First-principles data

CaNi2P2O8 (space group R-3), neutral vacancy on the oxygen sublattice (V_{O}) (3-fold site), 52-atom simulation cell, with respect to the elemental phases | PBEsol | E_form: 3.64 eV
Mg-Mn compound Mg15Mn (space group P-6m2), neutral vacancy on the magnesium sublattice (V_{Mg}) (site 3 of 5), 48-atom supercell, Mg-rich conditions | PBEsol | E_form: 0.89 eV
BaScAuS3 (space group P21/m), neutral S vacancy (next to 1 Au and 2 Sc), 48-atom cell, from the pure elements | r²SCAN+SOC (remark: doubtful: it includes the strain energy of another functional's geometry) | E_form: 1.52 eV
Zn8S3Se3Te2 (space group P3m1), neutral vacancy on the zinc sublattice (V_{Zn}) (site 4 of 8), 48-atom simulation cell, with respect to the elemental phases | LDA (remark: doubtful: it includes the strain energy of another functional's geometry) | E_form: 2.94 eV
La4MnOS6 (space group P6_3mc), neutral vacancy on the sulfur sublattice (V_{S}) (5-fold site), 24-atom simulation cell, with respect to the elemental phases | PBEsol (remark: not the ground state) | E_form: 3.31 eV
cesium manganese hydride Cs3MnH5 (space group I4/mcm), neutral hydrogen self-interstitial (H_{i}), 36-atom simulation cell, with respect to the elemental phases | SevenNet-0 (machine-learned potential) | E_form: -0.41 eV
MgZn5S4Se2 (space group P3m1), neutral Zn vacancy (site 5 of 5), 36-atom cell, from the pure elements | PBEsol (remark: doubtful) | E_form: 4.15 eV
gallium aluminum sulfide GaAlS3 (space group Pnma), neutral interstitial lithium atom (Li_{i}), 40-atom simulation cell, with respect to the elemental phases | SCAN (remark: doubtful: it includes the strain energy of another functional's geometry) | E_form: -0.34 eV
Ca-Ir-Ni compound CaIrNi (space group C2/m), neutral vacancy on the nickel sublattice (V_{Ni}), 36-atom simulation cell, with respect to the elemental phases | PET-OMat-S (machine-learned potential) | E_form: 1.46 eV
Zr-Co-In compound Zr3Co2In3 (space group P31m), neutral vacancy on the cobalt sublattice (V_{Co}), 24-atom simulation cell, with respect to the elemental phases | GAM (remark: doubtful: it includes the strain energy of another functional's geometry) | E_form: 1.57 eV
VW3N4 (space group Pmm2), neutral N vacancy (next to 2 V and 4 W), 32-atom cell, from the pure elements | PBEsol | E_form: 1.21 eV
scandium silver platinum oxide ScAgPtO4 (space group Imma), neutral vacancy on the silver sublattice (V_{Ag}), 28-atom simulation cell, with respect to the elemental phases | r2SCAN | E_form: 1.22 eV
rubidium scandium thallium iodide RbScTl2I6 (space group R3), neutral rubidium-on-thallium antisite defect (Rb_{Tl}) (site 1 of 2), 30-atom simulation cell, with respect to the elemental phases | PET-OMat-S+D3(BJ) (machine-learned potential) | E_form: -1.83 eV
InAlAsSb (space group P3m1), neutral Al-on-Sb antisite, 36-atom cell, from the pure elements | r2SCAN (remark: doubtful) | E_form: 2.52 eV
TiAl5 (space group Cmmm), neutral Al vacancy (site 1 of 3), 36-atom cell, Al-rich | HSE06 (remark: doubtful: it includes the strain energy of another functional's geometry) | E_form: 1.22 eV
Ru-Co-Ni-Al compound RuCoNi2Al4 (space group P4/mmm), neutral aluminum-on-cobalt antisite defect (Al_{Co}), 32-atom simulation cell, with respect to the elemental phases | PBEsol | E_form: 1.77 eV
Li4HF3 (space group Pm-3m), neutral H vacancy, 32-atom cell, from the pure elements | LDA (remark: doubtful: it includes the strain energy of another functional's geometry) | E_form: 2.09 eV
copper zinc gallium selenide CuZn2GaSe4 (space group R3m), neutral vacancy on the copper sublattice (V_{Cu}), 32-atom simulation cell, with respect to the elemental phases | BEEF-vdW (remark: doubtful: it includes the strain energy of another functional's geometry) | E_form: 0.18 eV
cesium barium iridium hydride CsBaIrH6 (space group F-43m), neutral barium self-interstitial (Ba_{i}), 72-atom simulation cell, with respect to the elemental phases | PET-OMat-S+D3(BJ) (machine-learned potential) | E_form: 1.08 eV
Ba3MnNb2O9 (barium manganese niobate) (space group P-3m1), neutral vacancy on the niobium sublattice (V_{Nb}), 30-atom simulation cell, with respect to the elemental phases | PBEsol | E_form: 6.37 eV
V-Rh-Ga compound VRh2Ga (space group P4/mmm), neutral gallium-on-rhodium antisite defect (Ga_{Rh}), 32-atom simulation cell, with respect to the elemental phases | TM (remark: doubtful: it includes the strain energy of another functional's geometry) | E_form: 0.95 eV
Mg-Sc-Sn compound MgSc2Sn2 (space group P4/mbm), neutral vacancy on the magnesium sublattice (V_{Mg}), 30-atom simulation cell, with respect to the elemental phases | WC (remark: doubtful: it includes the strain energy of another functional's geometry) | E_form: 1.37 eV
LaTaN2O (space group Pmc21), neutral N vacancy (4-fold site), 40-atom cell, from the pure elements | optB86b-vdW (remark: doubtful: it includes the strain energy of another functional's geometry) | E_form: 3.01 eV
Au-Ag-Al compound Au2AgAl (space group P4/mmm), neutral silver-on-gold antisite defect (Ag_{Au}), 32-atom simulation cell, with respect to the elemental phases | AM05 (remark: doubtful: it includes the strain energy of another functional's geometry) | E_form: 0.31 eV